Formula; Space group; Case; Theory; Remark; Result; observed
NiCuIn intermetallic; F4̄3m, no. 216; -; WC; -; "N(E) within ~0.2 eV of EF 0.521 states/eV per atom; mean carrier speed at the Fermi energy 7.245 10⁵ m/s"; -
NaTaF₆ (sodium tantalum fluoride); P4₂/mcm, no. 132; -; PBEsol; -; "hole effective mass mh* harmonically averaged over directions 4.845 mₑ; C11 45.99 GPa; C12 17.03 GPa; C13 14.80 GPa; C33 38.17 GPa"; -
Ca₂LaN₂ (calcium lanthanum nitride); R3̄m, no. 166; -; r2SCAN+D3(BJ); without LO-TO splitting; highest optical phonon frequency at Γ 502 1/cm; -
sphalerite-type CdSe; -; (111) plane strained biaxially by +3%, remaining dimensions unchanged; HSE06; -; theoretical VBM–CBM gap 1.28 eV; unstrained CdSe (sphalerite, F-43m): band gap 1.7 eV (300 K, direct)
full-Heusler MnCo₂Sn; -; shear strain of +2.25% between the [110] and [001] directions; HSE06; doubtful; "strain energy 2.151 meV/atom; shearing stress 2.076 GPa"; -
CGe₂Si₅; P3m1, no. 156; shear strain of +0.75% between the [112̄0] and [11̄00] directions; WC; -; N(E) within ~0.2 eV of EF 0.088 states/eV per atom; -
Y₂Ir₃Zn intermetallic; R3̄m, no. 166; -; PBEsol; -; bulk modulus B0 178 GPa; -
Cs₂PoBr₂Cl₄; I4/mmm, no. 139; -; PBEsol; -; "longitudinal sound velocity vl (polycrystalline) 2.098 km s⁻¹; aggregate shear-wave velocity VS 1.186 km s⁻¹; Debye temperature from elastic wave velocities 121.4 K"; -
Cs2La2SSe3; P3m1; -; HSE06; -; theoretical direct gap Eg,dir 3.366 eV; -
CuZn2Si; Pmm2; -; PBEsol; -; V/N 13.5 Å^3/atom; -
ordered Sr₀.₅Ca₀.₅F₂; I4₁/amd, no. 141; -; HSE06; without LO-TO splitting; highest optical phonon frequency at Γ 372 1/cm; -
HfPtS₂ (hafnium platinum sulfide); R3̄m, no. 166; -; PBEsol; -; V/N 19.0 Å^3/atom; -